DFT results

| crystal | symmetry | method | E_f [eV per atom] |
|---|---|---|---|
| GaIn2N4Sc | C2/m | PET-OMat-S+D3(BJ) (machine-learned potential) | -0.46 |